Computed values

As3 Ga2 In4 Sb3 [#1], neutral Ga-on-Sb antisite (Ga_Sb) (next to 1 Ga and 3 In), 36 atoms per supercell by SCAN+rVV10 -> calculated gap between filled and empty levels 0.000 eV
Ag2 Ge1 Mg1 Te4 [#121], neutral Ge-on-Mg antisite (Ge_Mg), 32 atoms per supercell by HSE06 -> calculated gap between filled and empty levels 0.000 eV
Cs2TlTiBr6 [I4/mmm], Cl substituting for Br, 1 in 18 by HSE06 -> calculated gap between filled and empty levels 2.670 eV, net spin moment of the cell 3 μB, largest spin moment on one atom 0.913 μB
As1 In4 P1 Sb2 [#115] by r2SCAN+rVV10 -> calculated gap between filled and empty levels 0.000 eV
ordered KTe0.5S1.5 [#14], Te-site Sb (Sb_Te), 1-in-4 replacement by DD-r2SCANH -> calculated gap between filled and empty levels 2.202 eV, net spin moment of the cell 1 μB, largest spin moment on one atom 0.274 μB
cinnabar-type CdTe [P3121], Hg substituting for Cd, 1 in 12 by AM05 -> calculated gap between filled and empty levels 0.000 eV
CaF2 [Pnma], Rh substituting for Ca, 1 in 8 by LDA -> calculated gap between filled and empty levels 0.524 eV
Cr2 O8 Rb1 Sc1 [#12], neutral H in an interstitial position (H_i), 48 atoms per supercell by HSE06 -> calculated gap between filled and empty levels 2.400 eV, net spin moment of the cell 1 μB, largest spin moment on one atom 0.942 μB
Bi1 Ga2 Sb1 [#115] by r2SCAN -> calculated gap between filled and empty levels 0.000 eV
HgZn2SSe2 [Cm], Sb substituting for Se (next to 2 Hg and 2 Zn), 1 in 12 by HSEsol -> calculated gap between filled and empty levels 0.000 eV
S1 Sb4 Se1 Te4 [#160], S-site Cl (Cl_S), 1-in-4 replacement by HSE06+D3(BJ) -> calculated gap between filled and empty levels 0.000 eV
Al1 As1 Ca2 Ge1 [#2], As-site P (P_As), 1-in-6 replacement by LDA (remark: doubtful: the k-points may have missed a band edge, or a crossing of bands) -> calculated gap between filled and empty levels 0.096 eV
Al1 Ga1 In2 Sb4 [#6], neutral In-site vacancy (V_In) (site 3 of 4), 32 atoms per supercell by SOGGA11 -> calculated gap between filled and empty levels 0.000 eV
LaSF [Pnma], O substituting for F, 1 in 8 by DSH -> calculated gap between filled and empty levels 2.806 eV, net spin moment of the cell 1 μB, largest spin moment on one atom 0.460 μB
chalcopyrite CuInS2, S-site Bi (Bi_S), 1-in-16 replacement by r2SCAN+SOC -> calculated gap between filled and empty levels 0.000 eV
CaMnCl6 [C2], neutral Cl vacancy (site 2 of 3), 32-atom cell by rVV10 -> calculated gap between filled and empty levels 0.428 eV
alpha-PbO2-type SnO2 [Pbcn], Ir substituting for Sn, 1 in 8 by DD-RSH-CAM -> calculated gap between filled and empty levels 3.402 eV, net spin moment of the cell 1 μB, largest spin moment on one atom 0.656 μB
MgMnBi2S4Br2 [C2/m], As substituting for S (4-fold site), 1 in 12 by SCAN0 (remark: not the ground state) -> calculated gap between filled and empty levels 1.479 eV, net spin moment of the cell 14 μB, largest spin moment on one atom 4.554 μB
double perovskite Sc2MnNiO6, neutral Ni-site vacancy (V_Ni), 40 atoms per supercell by PBEsol (remark: not the ground state) -> calculated gap between filled and empty levels 0.000 eV
Al5 As2 In1 Sb4 [#156] by r2SCAN+SOC -> calculated gap between filled and empty levels 0.117 eV
Cu1 P3 Si2 [#8], P-site Se (Se_P) (next to 2 Cu and 2 Si), 1-in-15 replacement by LDA -> calculated gap between filled and empty levels 0.000 eV
SnGe3 [P-6m2], Ga substituting for Ge (site 4 of 6), 1 in 36 by rev-vdW-DF2 -> calculated gap between filled and empty levels 0.000 eV
LuVO4 [C2/c], Ga substituting for V, 1 in 4 by r2SCAN0 -> calculated gap between filled and empty levels 3.152 eV, net spin moment of the cell 2 μB, largest spin moment on one atom 0.799 μB
Pb2 S3 Se3 Sn4 [#164] by HISS+SOC -> calculated gap between filled and empty levels 0.186 eV